Crystal; Symmetry; System; Method; Calculated band gap [eV]; measured
trigonal Mo2S2SeTe; P3m1; +2% [0001] uniaxial strain, lateral dimensions fixed; PBE0@PBE; 1.63; -
tetragonal Hf4Sn2SiGeO16; P-4m2; -; DFT (PBEsol); 3.19; -
LiBiO3; R-3c; +2% biaxial strain in the (0001) plane; PBE0@PBE; 2.05; unstrained LiBiO3 (Pccn): optical gap = 1.8 eV (diffuse reflectance)
perovskite SrVO3; -; -; RPBE; 0.00; -
monoclinic lutetium orthoniobate (LuNbO4); P2/c; -; HSEsol; 4.89; -
orthorhombic CaCd2ZnO4; Amm2; -; r2SCAN+D4; 0.95; -
GePbCSn; R3m; -; r2SCAN+rVV10; 0.00; -
orthorhombic Ag5InSnSb; Pmm2; (001) biaxial strain, ε_∥ = +3%, ε_⊥ = 0; DFT (PBEsol); 0.00; -
Tl3Br2I; P-6m2; +1% uniaxial strain along [0001]; AM05; 1.75; -
monoclinic ordered Cd0.625Hg0.375Te; Pm; (010) biaxial strain, ε_∥ = +3%, ε_⊥ = 0; DFT-LDA; 0.00; -
rhombohedral Cd2TiGeO6; R3; -; HSE06 hybrid DFT; 3.76; -
orthorhombic Ni3AgAl4; Cmmm; +0.75% (001) biaxial strain; DFT (PBE); 0.00; -
tetragonal RbYSn2O6; I-42m; in the CsYSn2O6 lattice; DFT (PBEsol); 1.13; -
tetragonal LiLaP2O7; I-4m2; -; DFT-LDA; 0.00; -
orthorhombic PtPdSi2; Pmn21; -4.5% [100] uniaxial strain, lateral dimensions fixed; DFT-LDA; 0.00; -
WS2; P63/mmc; on the lattice of WSe2; DFT-LDA; 0.60; unstrained WS2 (P63/mmc): band gap = 1.4 eV (bulk, indirect)